First-principles data

| Formula | Space group | System | Method | Remark | Result |
|---|---|---|---|---|---|
| Au3CuSn4(100) | C2/m | 16.2-Å-thick slab | PW91 | - | D(E) averaged from about 0.2 eV below to about 0.2 eV above EF 0.431 states/eV per atom |
| NiPdPt2(110) | Pmmm | 8.9-Å-thick slab | DFT (PBEsol) | - | D(E) averaged from about 0.2 eV below to about 0.2 eV above EF 1.743 states/eV per atom; spin polarization near EF -42.18 %; max. atomic spin moment ms 0.941 μB |
| Mg3Ru2(001) | P4132 | 3.4-Å-thick slab | DFT (PBE) | - | D(E) averaged from about 0.2 eV below to about 0.2 eV above EF 1.045 states/eV per atom |
| costibite CoSSb(010) | Pmn21 | 9.7-Å-thick slab | DFT-LDA | doubtful | D(E) averaged from about 0.2 eV below to about 0.2 eV above EF 0.316 states/eV per atom |
| δ-HfN(001) | - | 20.4-Å-thick slab | DFT (PBEsol) | - | D(E) averaged from about 0.2 eV below to about 0.2 eV above EF 0.322 states/eV per atom |
| HfN2Nb(11-20) | P-6m2 | 6.1-Å-thick slab | DFT (PBE) | - | D(E) averaged from about 0.2 eV below to about 0.2 eV above EF 0.499 states/eV per atom |
| ReSe4W | Cm | 2D slab, layer number N = 1 | r2SCAN meta-GGA | - | D(E) averaged from about 0.2 eV below to about 0.2 eV above EF 0.357 states/eV per atom |
| orthorhombic PdS2(010) | - | 11.2-Å-thick slab | r2SCAN+rVV10 | doubtful | D(E) averaged from about 0.2 eV below to about 0.2 eV above EF 0.177 states/eV per atom |
| MoN2Ti | - | (10-10) thin film, t ≈ 7 Å, outermost N atoms replaced with P | DFT (PBE) | - | D(E) averaged from about 0.2 eV below to about 0.2 eV above EF 0.644 states/eV per atom |
| Hf5CN4 | I4/m | (110) surface, 15.3 Å film | r2SCAN meta-GGA | - | D(E) averaged from about 0.2 eV below to about 0.2 eV above EF 0.309 states/eV per atom |
| 4Hb-Se2Ta | P63/mmc | 2D slab, 4-layer | optB86b-vdW | - | D(E) averaged from about 0.2 eV below to about 0.2 eV above EF 0.629 states/eV per atom |
| Ba3Al3SiGe2 | R32 | (10-10) surface, 6.6 Å film | r2SCAN+D3(BJ) | - | D(E) averaged from about 0.2 eV below to about 0.2 eV above EF 0.360 states/eV per atom |